Computed values

[r2SCAN] CaZnAl [R-3m]: average Bader charge of Ca = 1.28 e, average Bader charge of Zn = -0.82 e, average Bader charge of Al = -0.47 e